{"compound": "diamond cubic Si", "system": "substitutional Au impurity complexed with a substitutional S impurity, net magnetization 1 μB (q = 0), 0 μB (q = -1)", "method": "r2SCAN", "remark": "such barriers missed their lab check, and real ones can be far lower", "classical electron capture barrier at charge 0 from the configuration coordinate diagram [eV]": 0.03}
{"compound": "zinc-blende GaAs", "system": "Fe interstitial defect, total magnetic moment 4 μB for q = +2 and 3 μB for q = +1, metastable configuration at q = +2", "method": "HSE06", "remark": "such barriers missed their lab check, and real ones can be far lower", "classical hole capture barrier at charge +1 from the configuration coordinate diagram [eV]": 0.02, "Marcus barrier height for hole trapping at the defect with charge +1 [eV]": 0.02}
{"compound": "InGaZnO4", "space_group": "P2/m", "system": "Hf on In's site next to interstitial F, with its cations ordered, on the In site with 6 O neighbours at a mean 2.19 Å, net spin 0 μB at charge +2 and 1 μB at charge +1", "method": "DD-r2SCAN", "remark": "the same atoms are lower as another defect; a lower electronic state was found; such barriers missed their lab check, and real ones can be far lower", "classical hole capture barrier at charge +1 from the configuration coordinate diagram [eV]": 0.55}
{"compound": "wurtzite ZnO", "space_group": "P63mc", "system": "Ni on Zn's site, net spin 3 μB at charge +1 and 2 μB at charge 0", "method": "DD-r2SCAN", "remark": "from an extrapolated curve; such barriers missed their lab check, and real ones can be far lower", "classical electron capture barrier at charge +1 from the configuration coordinate diagram [eV]": 0.28, "classical hole capture barrier at charge 0 from the configuration coordinate diagram [eV]": 0.03}
{"compound": "4H-SiC", "system": "Si-on-C antisite defect complexed with a F interstitial defect, at the k site of C, total magnetic moment 0 μ_B for q = +3 and 1 μ_B for q = +2", "method": "DD-r2SCAN", "remark": "one charge is never the lowest (negative U); such barriers missed their lab check, and real ones can be far lower", "classical hole capture barrier at charge +2 from the configuration coordinate diagram [eV]": 0.07}
{"compound": "α-Al2O3", "system": "La at the Al position complexed with a vacancy on the O sublattice, total magnetic moment 0 μB for q = +2 and 1 μB for q = +1, metastable configuration at q = +2", "method": "HISS", "remark": "such barriers missed their lab check, and real ones can be far lower", "classical electron capture barrier at charge +2 from the configuration coordinate diagram [eV]": 2.14, "non-radiative electron-capture barrier by Marcus theory, starting from charge state +2 [eV]": 1.89, "classical hole capture barrier at charge +1 from the configuration coordinate diagram [eV]": 1.59, "Marcus barrier height for hole trapping at the defect with charge +1 [eV]": 1.49}
{"compound": "monoclinic ZrO2", "space_group": "No. 14", "system": "N at the O position, O sublattice position coordinated by 3 Zr atoms, mean separation 2.09 Å, total spin magnetization 0 μB (charge state +3), 1 μB (charge state +2), metastable state of the +3 defect", "method": "HISS", "remark": "one charge is never the lowest (negative U); a lower electronic state was found; such barriers missed their lab check, and real ones can be far lower", "classical electron capture barrier at charge +3 from the configuration coordinate diagram [eV]": 2.17, "non-radiative electron-capture barrier by Marcus theory, starting from charge state +3 [eV]": 2.16}
{"compound": "beta-Si3N4", "system": "C at the N position complexed with a H interstitial defect, N sublattice position coordinated by 3 Si atoms, mean separation 1.73 Å, total spin magnetization 0 μB (charge state +2), 1 μB (charge state +1), metastable state of the +1 defect", "method": "DD-r2SCAN", "remark": "a lower electronic state was found; one charge is never the lowest (negative U); the pair isn't bound at some charges; one vibration describes it poorly; such barriers missed their lab check, and real ones can be far lower", "classical hole capture barrier at charge +1 from the configuration coordinate diagram [eV]": 0.25}
{"compound": "ZrSiO4", "space_group": "I41/amd", "system": "vacancy of Zr, net spin 1 μB at charge -1 and 0 μB at charge -2", "method": "r2SCAN", "remark": "one charge is never the lowest (negative U); from an extrapolated curve; such barriers missed their lab check, and real ones can be far lower", "classical electron capture barrier at charge -1 from the configuration coordinate diagram [eV]": 2.12, "classical hole capture barrier at charge -2 from the configuration coordinate diagram [eV]": 0.01, "Marcus barrier height for hole trapping at the defect with charge -2 [eV]": 0.00}
{"compound": "α-quartz SiO2", "space_group": "P3221", "system": "P on Si's site next to interstitial O, net spin 0 μB at charge +1 and 1 μB at charge 0, in a metastable form at charge 0", "method": "r2SCAN", "remark": "one vibration describes it poorly; such barriers missed their lab check, and real ones can be far lower", "classical hole capture barrier at charge 0 from the configuration coordinate diagram [eV]": 0.31}
{"compound": "anatase TiO2", "system": "Ni at the Ti position, net magnetization 1 μB (q = -1), 2 μB (q = -2)", "method": "HISS", "remark": "a lower electronic state was found; such barriers missed their lab check, and real ones can be far lower", "classical electron capture barrier at charge -1 from the configuration coordinate diagram [eV]": 0.35, "non-radiative electron-capture barrier by Marcus theory, starting from charge state -1 [eV]": 0.28}
{"compound": "zinc-blende ZnS", "system": "H interstitial defect, net magnetization 0 μB (q = +1), 1 μB (q = 0)", "method": "HSE06", "remark": "a lower electronic state was found; one charge is never the lowest (negative U); one vibration describes it poorly; from an extrapolated curve; such barriers missed their lab check, and real ones can be far lower", "classical electron capture barrier at charge +1 from the configuration coordinate diagram [eV]": 0.21}